DFT results

[TASK] CsLaTeSe (R3m) (remark: doubtful): hole mass (harmonic mean over directions) = 0.928 m_e
[RPA@r2SCAN] ScNi4Al intermetallic (Cmmm, #65): energy of formation = -0.45 eV/atom
[sX-LDA] BiAsSe3 (R3m, #160), under 3 GPa: computed band gap = 0.36 eV
[PBEsol] Sn4S5 (I4/m): lowest optical phonon at the zone centre (negative if imaginary) = 67.09 cm⁻¹